Simulation summary

PtSn on an AlN(0001) substrate
functional: r²SCAN
interface energy: 2.20 J/m²

MoSi$_{2}$ on an AlN(000$\bar{1}$) substrate
functional: r²SCAN
interface energy: 2.80 J/m²

Mo$_{3}$Si on an AlSb(001) substrate
functional: r²SCAN
interface energy: 1.83 J/m²

LaTe on an AlGaSb$_{2}$(001) substrate
functional: r²SCAN
interface energy: -0.05 J/m²

Nb$_{4}$N$_{5}$ on a BP(110) substrate
functional: r²SCAN
interface energy: 2.21 J/m²

α-FeSi$_{2}$ on an InP(110) substrate
functional: r²SCAN
interface energy: 1.61 J/m²

Ta5Si3 on SiGe(001)
functional: r²SCAN
interface energy: 1.47 J/m²

Ni$_{2}$B on a GaAs(100) substrate
functional: r²SCAN
interface energy: 1.50 J/m²